Formula & Case & Functional & Remark & O K-edge absorption intensity at the top of peak 1 of 3 (as a cross section) [Mb] & σ$_{abs}$ at O K-edge peak 2 of 3 [Mb] & O K-edge XANES peak cross-section (peak 3 of 3) [Mb] \\
\hline
amorphous InGaZnO4 of low density (4.75 g/cm³) & O atom (neighbours In at 2.11 Å (which has 5 O), In at 2.14 Å (5 O), In at 2.26 Å (5 O)), defect-free, quenched sample 1, 1 eV broadening, energy scale calibrated to ZnO's measured peak & r²SCAN with a full core hole & not checked against measurements; a learned potential made the glass & 1.12 & 0.67 & 0.69 \\